1. monoclinic Ga2O3, complex formed by a S-on-O substitution and a N-on-O substitution (SO–NO), charge +3, on the O site with 3 Ga at 1.84 to 1.94 Å, atom: N with 1 S at 1.62 Å and 3 Ga at 1.95 to 2.26 Å, part of the defect: PBEsol ΔSCF on r²SCAN geometries (remark: such values missed their lab check) N 1s binding energy minus that of nitrogen substituting for oxygen in charge state -1 3.24 eV
2. o-phase Hf0.5Zr0.5O2 MIM stack (TiN(111) electrodes, O excess of 5.6 atoms nm⁻²), N atom (bonded to 5 Ti at 1.98 to 2.12 Å; 2.2 Å from the defect's centre; 1.0 Å into the electrode from the electrode's outer plane that the polarization points towards) at a Ti vacancy (2.3 Å into the electrode from the electrode's outer plane that the polarization points towards) in a stack: PBEsol ΔSCF on r²SCAN geometries (remark: atoms' shifts narrowly missed their lab check; one small model of the interface; the oxide has a head-to-head domain wall) ΔEB(N 1s) relative to the same atom in the defect-free system -0.62 eV, initial-state N 1s binding energy shift relative to the same atom in the defect-free structure -0.56 eV, final-state contribution to the N 1s core-level shift relative to the same atom without the defect -0.06 eV
3. (101) surface of α-cristobalite SiO2 with a single-silanol density of 4.9 nm⁻², N atom (in C4H13N2OSi; bonded to 2 C and Si; one of 2 alike) of the adsorbed product of the step O-SiH(NMe2)2* + H2O2 → O-Si(NMe2)2(OH)* + H2O (earlier: SiH(NMe2)3 binds at O-H and loses NMe2 as HNMe2), coverage 0.61 per nm²: r²SCAN ΔSCF on r²SCAN+rVV10 geometries (remark: not checked against measurements; the product may have lower forms) EB(N 1s) − EB(N 1s, N bonded to 2 C and Si in gas-phase SiH(NMe2)3) 0.54 eV, initial-state component of the N 1s chemical shift with respect to N with one Si and 2 C neighbours in tris(dimethylamino)silane vapour 0.96 eV, screening contribution to the N 1s binding-energy shift relative to N bonded to 2 C and Si in tris(dimethylamino)silane vapour -0.42 eV
4. amorphous Si3N4 surface bearing 4.3 F nm⁻² and 4.3 NH nm⁻², N atom (bonded to 2 C and Hf; one of 3 alike) of intact adsorbed Hf(NMe2)4, coverage 0.86 per nm²: HSE06 ΔSCF on r²SCAN+rVV10 geometries (remark: not checked against measurements; one small patch, and a learned potential made the glass; the surface is metastable, as it has a lower form) shift of the nitrogen 1s binding energy from that of nitrogen bonded to 2 C and one Hf in tetrakis(dimethylamino)hafnium vapour -0.12 eV
5. bare (0001)-oriented ruthenium surface, N atom (bonded to 2 C and W, and to Ru of the surface) of intact adsorbed W(NtBu)2(NMe2)2, coverage 0.63 per nm²: r²SCAN ΔSCF on r²SCAN+rVV10 geometries (remark: not checked against measurements; partly dissociated, with a bond stretched by over 18%; at best metastable, as a reacted form is lower) core-level N 1s binding-energy shift (relative to N bonded to 2 C and W in gaseous W(NtBu)2(NMe2)2, after adding the adsorbate-free surface's work function) -0.26 eV, initial-state part of the N 1s shift (relative to N bonded to 2 C and W in gaseous W(NtBu)2(NMe2)2, after adding the adsorbate-free surface's work function) 1.97 eV, final-state (screening) part of the N 1s shift (relative to N bonded to 2 C and W in gaseous W(NtBu)2(NMe2)2, after adding the adsorbate-free surface's work function) -2.23 eV
6. bare Cu(111), N atom (bonded to 2 C and Hf; N-C 1.45 Å, N-Hf 2.04 Å) of intact adsorbed Hf(NEtMe)4, coverage 0.67 per nm²: r²SCAN ΔSCF on r²SCAN+rVV10 geometries (remark: not checked against measurements) core-level N 1s binding-energy shift (relative to N bonded to 2 C and Hf in gaseous Hf(NEtMe)4, after adding the adsorbate-free surface's work function) -0.01 eV, initial-state part of the N 1s shift (relative to N bonded to 2 C and Hf in gaseous Hf(NEtMe)4, after adding the adsorbate-free surface's work function) 1.98 eV, final-state (screening) part of the N 1s shift (relative to N bonded to 2 C and Hf in gaseous Hf(NEtMe)4, after adding the adsorbate-free surface's work function) -1.99 eV
7. hydroxylated (-111) surface of monoclinic ZrO2 with 4.5 bridging OH groups per nm², N atom (bonded to 2 C and Zr) of intact adsorbed ZrCp(NMe2)3, coverage 0.75 per nm²: HSE06 ΔSCF on r²SCAN+rVV10 geometries (remark: not checked against measurements; partly dissociated, with a bond stretched by over 18%; a bond of the surface opens) N 1s BE shift relative to the average over 3 N atoms with 2 C and one Zr neighbor in free ZrCp(NMe2)3 molecules -0.87 eV
8. Si3N4 on the polar faces of Al0.25Ga0.75N, N atom (bonded to 1 H at 1.00 Å and 2 Si at 1.67 to 1.73 Å; bonded to the added H; 3.9 Å into the amorphous Si3N4 from the interface at the N face (000-1) of Al0.25Ga0.75N) at interstitial H (charge +1; 4.7 Å into the amorphous Si3N4 from the interface at the N face (000-1) of Al0.25Ga0.75N) in a stack: HSE06 ΔSCF (remark: atoms' shifts narrowly missed their lab check; one small model of the interface) ΔEB(N 1s) relative to the same atom in the defect-free system 0.77 eV
9. bare AlN(10-10), N atom (in C10H24N3W; bonded to 2 C and W, and to Al of the surface) of reacted W(NtBu)2(NMe2)2 (split into C10H24N3W (on Al and N) and C2H6N (on Al)), coverage 0.59 per nm²: HSE06 ΔSCF on r²SCAN+rVV10 geometries (remark: not checked against measurements; other products may be lower) N 1s binding energy shift with respect to N bonded to 2 C and W in gas-phase BTBMW 0.62 eV
10. hydroxylated hexagonal La2O3(0001), with 10.0 OH per nm², N atom (in C6H6N; bonded to H and C, and to 2 La of the surface) of the adsorbed product of the step OH* + aniline → NHPh* + H2O, coverage 0.83 per nm²: r²SCAN ΔSCF on r²SCAN+rVV10 geometries (remark: not checked against measurements; one of several forms of this termination; the surface is metastable, as it has a lower form; the product may have lower forms; a little less sure, as it converged slowly) N 1s core-level shift with respect to N bound to 2 H and C in gaseous aniline -4.50 eV, final-state (screening) part of the N 1s shift (relative to N bonded to 2 H and C in gaseous aniline) -2.19 eV
11. alpha-GaN, complex formed by a Si-on-Ga substitution and a Ca-on-Ga substitution (SiGa–CaGa), charge 0, atom: N with 1 Si at 1.72 Å, 2 Ga at 1.95 to 1.96 Å and 1 Ca at 2.26 Å, 1.7 Å from the defect: PBEsol ΔSCF on r²SCAN geometries (remark: such values missed their lab check) N 1s core-level shift relative to the perfect crystal -0.32 eV
12. Al2O3 on GaN(0001), N atom (bonded to 3 Ga at 1.84 to 1.87 Å; 2.0 Å from the defect's centre; 4.2 Å into the GaN from the interface at the Ga face (0001) of GaN) at a Ga vacancy (charge +2; spin moment 1 μB; 3.4 Å into the GaN from the interface at the Ga face (0001) of GaN) in a stack: r²SCAN ΔSCF on HSE06 geometries (remark: atoms' shifts narrowly missed their lab check; one small model of the interface; the glass has partly ordered; the mean of any spin-split line; includes a wider rearrangement of the stack; atoms move off their sites; not converged with the cell's size) ΔEB(N 1s) relative to the same atom in the defect-free system -1.24 eV
13. Al2O3/Al0.25Ga0.75N(0001) interface, N atom (bonded to 3 Al at 1.81 to 1.82 Å; 0.0 Å from the defect's centre; 1.3 Å into the Al0.25Ga0.75N from the interface at the N face (000-1) of Al0.25Ga0.75N) at an N dangling bond (backed by three Al) (charge -1; 1.3 Å into the Al0.25Ga0.75N from the interface at the N face (000-1) of Al0.25Ga0.75N) in a stack: PBEsol ΔSCF on HSE06 geometries (remark: atoms' shifts narrowly missed their lab check; one small model of the interface; the glass has partly ordered) shift in the nitrogen 1s core-electron binding energy from its mean inside the pristine Al0.25Ga0.75N -2.02 eV, initial-state contribution to the N 1s core-level shift relative to the mean line position inside defect-free Al0.25Ga0.75N -2.35 eV, core-hole screening term in the nitrogen 1s photoemission shift from the mean line inside the Al0.25Ga0.75N before the defect is introduced 0.33 eV
14. coherent epitaxial film of Al0.25Ga0.75N on the (0001) surface of GaN, N atom (bonded to 4 Ga at 1.91 to 1.97 Å; 2.4 Å from the defect's centre; 0.9 Å into the Al0.25Ga0.75N from the interface at the Ga face (0001) of GaN) at interstitial H (charge -1; 2.3 Å into the Al0.25Ga0.75N from the interface at the Ga face (0001) of GaN) in a stack: PBEsol ΔSCF on HSE06 geometries (remark: atoms' shifts narrowly missed their lab check; one small model of the interface; the alloy is an ordered stand-in; includes this model's interface dipole) shift in the nitrogen 1s core-electron binding energy from its mean inside the pristine GaN -0.67 eV, initial-state contribution to the N 1s core-level shift relative to the mean line position inside defect-free GaN -0.66 eV, core-hole screening term in the nitrogen 1s photoemission shift from the mean line inside the GaN before the defect is introduced -0.01 eV
15. bare TiN(100), N atom (in C6H18N3Sn; bonded to 2 C and Sn, and to Ti of the surface; one of 3 alike) of the adsorbed product of the step Sn(NMe2)4 → Sn(NMe2)3* + NMe2*, coverage 0.86 per nm²: r²SCAN ΔSCF on r²SCAN+rVV10 geometries (remark: not checked against measurements; the product may have lower forms; the hole is probably overscreened in this small cell) N 1s BE shift vs. N bonded to 2 C and Sn in Sn(NMe2)4(g) (WF of adsorbate-free surface added) -1.49 eV, final-state (screening) part of the N 1s shift (relative to N bonded to 2 C and Sn in gaseous Sn(NMe2)4, after adding the adsorbate-free surface's work function) -1.87 eV
16. amorphous Al2O3 between TaN(001) electrodes with 4.8 more O per nm², N atom (bonded to 4 Ta at 2.06 to 2.38 Å and 1 La at 2.48 Å; bonded to the added La; in the electrode's outer plane) at La on Ta's site (0.8 Å outside the electrode's outer plane) in a stack: r²SCAN ΔSCF (remark: atoms' shifts narrowly missed their lab check; one small model of the interface; the stack has a lower, rebuilt form; includes a wider rearrangement of the stack; atoms move off their sites) ΔEB(N 1s) relative to the same atom in the defect-free system -0.60 eV